{"formula": "CO* decomposition to C* and O* over fluorine-covered Mo(110) (10.7 F adatoms per nm²)", "case": "cell cross-section 1.12 nm^2", "xc": "harmonic transition-state theory on RPBE//rev-vdW-DF2", "remark": "the layer rearranges into a higher form than its reference, and a lower one may exist; the layer has a lower arrangement that the search missed", "log10 of the rate constant of the forward reaction in s⁻¹ at 200 °C": -5.5, "log10 of the rate constant of the forward reaction in s⁻¹ at 300 °C": -2.5, "log10 of the rate constant of the forward reaction in s⁻¹ at 400 °C": -0.4}
{"formula": "α-cristobalite SiO2(101) with 4.9 single silanols per nm²", "case": "reaction O-Fe(C5H5)* + NH3 → O-Fe(NH2)* + CpH (co-reactant's ligand exchange; following O-H* + FeCp2 → O-Fe(C5H5)* + CpH; the grafted Fe is bonded to one O and one OH of the surface), 1.63 nm² cell", "xc": "transition-state theory on RPBE//r2SCAN+rVV10", "remark": "r2SCAN+rVV10 missed its lab check on barriers; a lower path may exist", "base-10 logarithm of the per-site rate (s⁻¹, per free site) of barrier crossing from the gas at 1 Torr and 200 °C": -6.9, "base-10 logarithm of the per-site rate (s⁻¹, per free site) of barrier crossing from the gas at 1 Torr and 300 °C": -5.4, "base-10 logarithm of the per-site rate (s⁻¹, per free site) of barrier crossing from the gas at 1 Torr and 400 °C": -4.2, "log10 of the surface reaction rate constant in s⁻¹, starting from the adsorbed state, at 100 °C": -3.9, "log10 of the surface reaction rate constant in s⁻¹, starting from the adsorbed state, at 200 °C": -0.5, "log10 of the surface reaction rate constant in s⁻¹, starting from the adsorbed state, at 300 °C": 1.8}
{"formula": "an O vacancy in amorphous In-Ga-Zn oxide (In:Ga:Zn = 5:1:3)", "case": "Fermi level at the conduction band minimum, against ½O2", "xc": "HSE06 (relaxed in HSE06)", "remark": "a learned potential made the glass; not checked against measurements", "standard deviation across samples of the minimum formation energy over all sites, charge +2 [eV]": 0.16}
{"formula": "Ta4N3", "sg": "I4/mmm", "case": "interstitial Mn, vacancy-ordered rock-salt structure", "xc": "PBEsol on r2SCAN geometries", "remark": "not checked against measurements", "Mn defect formation energy (reference: elemental bulk Mn) [eV]": 4.54}
{"formula": "CH2C(O)CCHC* + O* -> CHC(O)CCHC* + OH* on Ir (100)", "xc": "rev-vdW-DF2", "remark": "not checked against measurements", "surface reaction energy ΔE, each adsorbate in its own cell [eV]": -0.41}
{"formula": "the reactant complex of the gas-phase silylation Cu(P(CH3)3)(acac) + Si2H6 → Cu(P(CH3)3)(SiH3) + SiH3OC(CH3)(CHC(CH3)(O))", "case": "singlet; acac: acetylacetonate", "xc": "PW6B95-D3(BJ)//ωB97X-D3(BJ)", "remark": "not checked against measurements", "enthalpy at 298 K with respect to the infinitely separated reactants [kJ mol⁻¹]": -32.7}
{"formula": "zinc blende gallium monophosphide", "sg": "#216", "case": "chromium substituting for gallium (CrGa), charge -2, spin 5/2, about Td symmetry, nucleus: Ga with 4 P at 2.31 to 2.38 Å, 3.83 Å from the atom with the most spin, mean of 12 alike", "xc": "r2SCAN on HSE06 geometries", "remark": "the isotropic part lacks core polarization; in a test radical the isotropic part was over 25% off the all-electron value", "Fermi contact term for ⁶⁹Ga [MHz]": 40.4, "anisotropic part (A∥ − a_iso)/2 of the ⁶⁹Ga hyperfine interaction [MHz]": 0.69}
{"formula": "elementary step CH2* → CH* + H* on the Si-terminated (10-12) surface of TaSi2 at a preadsorbed Si coverage of 15.7 nm⁻²", "case": "cell cross-section 1.53 nm^2", "xc": "rev-vdW-DF2", "remark": "this method missed its lab check on clean surfaces' barriers; the layer has a lower arrangement that the search missed; the barrier may be too high, as the path starts above the reactants' lowest state; the surface itself rearranges; the layer is metastable; only an estimate, as no saddle converged", "activation energy from the adsorbed reactant [eV]": 1.76, "transition-state energy relative to that on the clean surface, both referenced to the gas phase [eV]": 0.51}
{"formula": "gas-phase dissociative electron attachment e⁻ + PMe2(NiPr2) → PMe2 + NiPr2⁻", "xc": "PBE0-D3(BJ)//ωB97X-D3(BJ)", "remark": "not checked against measurements", "thermochemical reaction threshold ΔE(0 K) [eV]": 2.14}
{"formula": "Al(C2H5)F(ads) → AlF(ads) + C2H5(ads) on Al-terminated ZrAl3-type ZrAl3(110)", "xc": "RPBE//rev-vdW-DF2", "activation energy from the adsorbed reactant [eV]": 0.51}
{"formula": "cleavage of the Hf-O bond in HfF3-OSi(OH)3 (a model cluster for Hf silicate) by aqueous HF", "case": "3 additional explicit H₂O, etchant at 1 mol L⁻¹, path starting with binding of the new group at the metal center", "xc": "ωB97M-V/SMD//B3LYP-D4", "remark": "this method missed its lab check; the change with temperature is unreliable; the metal has fewer neighbors than in many solids, so may react far more easily than its film; the metal may hold too few waters; ωB97M-V's barriers on metals are below measured ones; forms with a further bridge, which can be much lower, were left out", "free energy of activation ΔG_act (80 °C, max. rise from reactants or any prior minimum) [kJ mol⁻¹]": 30.8, "log10 of the per-bond transition state theory rate in s⁻¹ at 80 °C in 1 M etchant": 8.3}
{"formula": "reaction MoO2Br2(g) + Si2Cl6(g) → MoO2(SiCl3)Br(g) + SiBrCl3(g)", "xc": "ωB97X-D3(BJ)", "remark": "a species has a lower, rearranged form", "reaction entropy ΔSr (298 K, 1 bar) [J/(mol K)]": 15.7, "zero-point vibrational energy contribution to the heat of reaction [kJ mol⁻¹]": -0.9}
{"formula": "C_O-H complex near the a-HfO2/a-InGa3Zn2O8 interface", "case": "1.9 Å from interface 1 on the amorphous InGa3Zn2O8 side", "xc": "HISS", "remark": "one site in one model; one charge is only metastable; the glass itself may hold the carrier; the same calculation in HSE06 missed its lab check", "+1/0 trap level above the valence band edge of amorphous InGa3Zn2O8 [eV]": 4.51}
{"formula": "Rh(cod) adsorbed on Rh(100)", "case": "cod: 1,5-cyclooctadiene", "xc": "rev-vdW-DF2", "Bader charge on the adsorbate (net) [e]": 0.23, "work function change upon adsorption at one adsorbate per 1.16 nm² [eV]": -1.00, "highest unscaled harmonic adsorbate frequency ω_max [cm-1]": 3016}
{"formula": "Si–N bond cleavage by aqueous OH⁻ in the silicon nitride cluster model Si(NH2)3-NH2", "case": "associative pathway, 6 additional explicit waters, etchant concentration 1 mol/L", "xc": "ωB97M-V/SMD//B3LYP-D4", "remark": "this method missed its lab check; in ωB97M-V/SMD it lies below a neighboring minimum, so is no barrier from that side", "Gibbs energy ΔG of transition state 2 (transfer of hydrogen) relative to the infinitely separated reactants at 25 °C [kJ mol⁻¹]": 26.4, "relative Gibbs energy of TS3 (Si-N scission and H transfer, 25 °C, separated reactants = 0) [kJ mol⁻¹]": 9.0}
{"formula": "Mo-O bond-breaking step in wet etching of MoO3 (modeled by the MoO2(OH)-OMoO2OH cluster) by liquid water", "case": "no additional explicit waters, 1 M etchant, hydrolysis path", "xc": "ωB97M-V/C-PCM//B3LYP-D4", "remark": "this method missed its lab check; the change with temperature is unreliable; the metal has fewer neighbors than in many solids, so may react far more easily than its film; the metal may hold too few waters; ωB97M-V's barriers on metals are below measured ones; forms with a further bridge, which can be much lower, were left out", "log₁₀(k_TST/s⁻¹) per bond (pure H₂O, 80 °C)": 5.0, "log₁₀(k_TST/s⁻¹) per bond (pure H₂O, 160 °C)": 5.5}
{"formula": "the gas-phase dissociative ionization e⁻ + B(NCO)3 → B(NCO)2⁺ + NCO + 2 e⁻", "xc": "CCSD(T)//ωB97X-D3(BJ)", "remark": "not checked against measurements", "thermochemical reaction threshold ΔE(0 K) [eV]": 12.33}
{"formula": "bare Ta(110)", "case": "ordered monolayer of the phosphonic acid C10H6F17O3P (R-PO(OH)2 → RPO3* + H2, R = 1H,1H,2H,2H-perfluorodecyl)", "xc": "r2SCAN+rVV10 on rev-vdW-DF2 geometries", "remark": "not checked against measurements; a small difference, which magnifies errors", "energy change per molecule added on taking the packing density from 2.61 to 3.26 per nm² (negative if energy is released) [eV]": -6.7, "energy change per molecule added on taking the packing density from 3.26 to 3.72 per nm² (negative if energy is released) [eV]": -4.3}
{"formula": "In-Ga-Zn oxide (amorphous, 2:1:1 metal atomic ratio)", "case": "O atom (bonded to 2 In and 1 Zn; to 3 In and 1 Zn without the defect; 2.74 Å from the defect) at an O vacancy holding one H (charge -1; as H on metal; the missing O was bonded to 3 In and 1 Zn; nearest metals Zn at 1.7 Å, In at 1.9 Å, In at 2.0 Å, In at 2.4 Å and Ga at 3.7 Å)", "xc": "HSE06 on r2SCAN geometries", "remark": "such values missed their lab check; a learned potential made the glass; it may ionize in a larger cell; metals trap two of the electrons, and in HSE06 such forms are almost never as stable as charge +1", "oxygen-17 quadrupolar coupling C_Q [MHz]": 5.12}
{"formula": "ferroelectric orthorhombic hafnium(IV) oxide", "case": "aluminum-tantalum pair (AlHf–TaHf), charge -1, spin 1/2, about C1 symmetry, nucleus: O with 1 Al at 2.04 Å, 2 Hf at 2.15 to 2.28 Å and 1 Ta at 2.26 Å, 2.26 Å from the atom with the most spin", "xc": "HSE06", "remark": "the electron may be partly the host's own", "¹⁷O A_iso [MHz]": -0.51, "axial component of the ¹⁷O hyperfine tensor, (A∥ − A_iso)/2 [MHz]": -4.05, "e²qQ/h for ¹⁷O [MHz]": -1.34, "asymmetry parameter of the electric-field-gradient (EFG) tensor": 0.29, "atomic spin population (Voronoi partitioning) [electrons]": 0.036, "PAW-sphere p spin population of the atom [electrons]": 0.010}
{"formula": "diamond cubic Si", "sg": "Fd-3m", "case": "Ga on Si's site next to interstitial Ni, charge 0, spin 1/2, about Cs symmetry, nucleus: Si with 1 Ni at 2.31 Å and 4 Si at 2.35 to 2.46 Å, 2.31 Å from the atom with the most spin", "xc": "PBEsol on HSE06 geometries", "remark": "the isotropic part lacks core polarization", "²⁹Si Fermi contact term [MHz]": -6.15, "²⁹Si anisotropic HFCC A_aniso (A∥ = A_iso + 2A_aniso) [MHz]": -7.34}
{"formula": "a-InGaO (In:Ga = 1:2)", "case": "O atom (bonded to 1 In and 2 Ga; 2.43 Å from the defect) at an O vacancy holding one H (charge +1; as H on metal; the missing O was bonded to 2 In and 2 Ga; nearest metals Ga at 1.9 Å, In at 2.1 Å, In at 2.3 Å, Ga at 2.5 Å and Ga at 3.7 Å)", "xc": "LAK on r2SCAN geometries", "remark": "such values missed their lab check; a learned potential made the glass; the structure isn't a minimum in HSE06", "oxygen-17 quadrupolar coupling C_Q [MHz]": 4.94}
{"formula": "cubic indium monophosphide", "sg": "#216", "case": "carbon-carbon pair (CP–CP), charge +1, spin 1/2, about Cs symmetry, nucleus: In with 1 C at 2.35 Å, 2 P at 2.61 Å and 1 In at 3.08 Å, 3.75 Å from the atom with the most spin", "xc": "PBEsol on HSE06 geometries", "remark": "this charge is never the stable one", "atomic spin population (Voronoi partitioning) [electrons]": 0.086}
{"formula": "α-Ga2O3 (R-3c) with Ce on 1.56% of the Ga sites (6.5×10²⁰ cm⁻³)", "case": "periodic array of neutral dopants, at the undoped r2SCAN lattice, no spin-orbit coupling", "xc": "TASK on r2SCAN geometries", "remark": "not checked against measurements; dopant states pin the Fermi level, so the carrier count is an estimate", "conduction band velocity normalized to the undoped band's at the level one electron per dopant would reach (corrected for the dopant array's band folding)": 0.98, "Bloch character of the unfolded conduction band at the filling level for one electron per dopant atom [%]": 95, "relative Ce weight in conduction-band states at the one-electron-per-dopant filling level [%]": 1.8, "projected weight of the undoped conduction band on the atom to be replaced, at the level one electron per dopant would reach [%]": 0.9}
{"formula": "orthorhombic dinickel silicide (Ni2Si)", "sg": "#62", "case": "self-supporting film (orientation (100), thickness 0.74 nm), 18 atomic planes thick, nickel outermost on each side, initially 0.63 Å from the nickel plane beneath", "xc": "RPBE on rescaled r2SCAN geometries", "remark": "not checked against measurements", "per-atom excess energy E_exc vs. bulk (0 K) [eV atom⁻¹]": 0.294, "surface excess energy based on nominal area at 0 K [J m⁻²]": 1.57}
{"formula": "SiH2(NHtBu)2 adsorbed on bare β-Si3N4(0001)", "case": "molecularly adsorbed at 0.67 per nm²", "xc": "rev-vdW-DF2//r2SCAN+rVV10", "remark": "not checked against measurements; partly dissociated, with a bond stretched by over 18%; the surface is metastable, as it has a lower form; at best metastable, as a reacted form is lower in r2SCAN+rVV10", "E_slab+ads − E_slab − E_ads,free [eV]": -5.22}
{"formula": "CC(O)CHC(CF2)O* → CCCHC(CF2)O* + O* on θ-CuAl2(101) (Al/Cu-terminated)", "xc": "r2SCAN+rVV10//rev-vdW-DF2", "remark": "not checked against measurements", "surface reaction energy ΔE, each adsorbate in its own cell [eV]": -0.86}
{"formula": "bare Al(111) substrate", "case": "ordered monolayer of the carboxylic acid C7HF5O2 (R-COOH → RCOO* + ½ H2, R = pentafluorophenyl)", "xc": "rev-vdW-DF2", "remark": "this kind of calculation missed its lab check", "grafting density giving the lowest per-molecule energy (of 2.9, 3.63 and 4.15) [molecules/nm²]": 4.15}
{"formula": "clean 4H-SiC(11-20) surface", "case": "reacted SiH4 (split into SiH3 (on C) and H (on Si)), surface coverage 0.93 nm⁻²", "xc": "r2SCAN on r2SCAN+rVV10 geometries", "remark": "other products may be lower", "ΔVL on adsorption with respect to the adsorbate-free substrate [eV]": -0.43}
{"formula": "diamond-cubic germanium", "case": "substitutional iridium dopant (IrGe), uncharged, spin magnetic moment 1 μB", "xc": "r2SCAN + T-matrix and Boltzmann transport", "remark": "this method missed its lab check; leaves out scattering by the defect's spin or reorientation", "κL at room temperature with 1 × 10¹⁷ defects/cm³ [W/mK]": 60.2, "300 K lattice thermal conductivity at a defect density of 1E18 cm-3 [W/mK]": 58.6, "κ_lat(300 K) at a defect concentration of 1×10¹⁹ cm⁻³ [W/mK]": 50.0, "κph (T = 300 K, N_def = 1 × 10²⁰ cm⁻³) [W/mK]": 29.5, "lattice part of the thermal conductivity at room temperature with 1 × 10²¹ defects per cm³ [W/mK]": 10.8}
{"formula": "tetragonal rutile tin(IV) oxide", "case": "manganese substituting for tin (MnSn), charge +1, spin 2, about C2v symmetry, nucleus: Sn with 6 O at 2.02 to 2.25 Å, 3.94 Å from the atom with the most spin, mean of 2 alike", "xc": "DD-PBE0 on HSE06 geometries", "remark": "the isotropic part lacks core polarization", "a_iso(¹¹⁹Sn) [MHz]": 21.0, "¹¹⁹Sn dipolar hyperfine coupling T (A∥ = a_iso + 2T) [MHz]": 0.96}
{"formula": "bismuth cluster (n = 4) on a bare GaN(10-10) substrate", "case": "energetically preferred flat adsorption geometry", "xc": "r2SCAN+rVV10", "r_min(Bi-Bi) within the cluster [Å]": 3.08, "distance to the nearest surface N atom [Å]": 2.27, "sum of the Bader charges of the cluster atoms [e]": 1.12, "cluster-projected net spin moment, Hirshfeld scheme [μ_B]": 0.0, "E_adh (vs. isolated cluster at its as-adsorbed geometry, positive if bound) [eV]": 8.08}